Computed values

According to PBEsol, HgSiSb2 (P4/mmm) has a density of 8.368 g/cm³, a mean distance to the nearest neighbour of 3.030 Å, a lattice constant a of 3.470 Å, a lattice constant c of 7.783 Å and a mean distance from the Hg site to its 8 nearest neighbours of 3.376 Å. At the PBE level, MoZrO4F2 (Pmmm) shows a density of 3.724 g/cm³, a mean distance to the nearest neighbour of 1.932 Å, a lattice constant a of 3.908 Å, a lattice constant b of 4.153 Å, a lattice constant c of 7.943 Å and a mean distance from the Mo site to its 6 nearest neighbours of 1.948 Å. According to rev-vdW-DF2, NbMnSe4 (P-6m2) has a density of 6.175 g/cm³, a mean distance to the nearest neighbour of 2.533 Å, a lattice constant a of 3.407 Å, a lattice constant c of 12.41 Å and a mean distance from the Mn site to its 6 nearest neighbours of 2.468 Å. At the PBEsol level, MgAgAs-type SnAuHo (+3% (001) biaxial strain) shows a density of 10.40 g/cm³, a mean distance to the nearest neighbour of 2.923 Å, a shortest distance from Sn to its first shell of neighbours of 2.923 Å, a longest distance from Sn to its first shell of neighbours of 2.923 Å and a strain normal to the (001) plane of -2.502 %.